crystal  space group  functional  result  lab value
La₂Sb  I4/mmm  r²SCAN+rVV10  ρ_calc 6.81 g/cm^3; energy relative to competing phases -36 meV per atom; cohesive energy 4.84 eV per atom; Fermi-level density of states 0.91 per eV per atom  density = 6.87 g/cm³ (298 K, X-ray density)
monoclinic gadolinium molybdate  -  r²SCAN+U  ρ_calc 5.63 g/cm^3; energy relative to competing phases -20 meV per atom  Gd2Mo3O12 (phase not stated): density = 4.6 g/cm³